First-principles data

HSE06 ΔSCF on r2SCAN+rVV10 geometries gives a surface Zn atom (bonded to 3 O, and to F of the adsorbate; 1.0 Å below the adsorbate-free surface's top heavy atom; Zn-O 1.86 to 1.96 Å, Zn-adsorbate F 2.01 Å; one of 3 alike) beside the adsorbed product of the step WF5* → WF4* + F* (earlier: WF6 dissociates at its bond to F) on pristine wurtzite ZnO(10-10) (areal coverage of 0.75 per square nanometer) (remark: its lab check passed, but had no case like this; the product may have lower forms) a zinc 2p3/2 core-electron binding energy shift (ΔCEBE) from the same level in the substrate of 0.19 eV.